DFT results

a (1 1 0)-oriented Co2Pt2Cu surface (Imm2) (8.5 Å thin film) was studied in HISS (remark: doubtful: the run may have ended in a false, metastable or unconverged electronic or spin state), where its DOS within ~0.2 eV of EF equals 0.243 states/eV per atom, its spin polarization near EF equals 8.63 % and its largest on-site spin moment equals 2.428 μB.